With PET-OMat-S (machine-learned potential), we obtain for PdFe4Mn5 [P4/mmm] a volume of 11.9 Å³ per atom.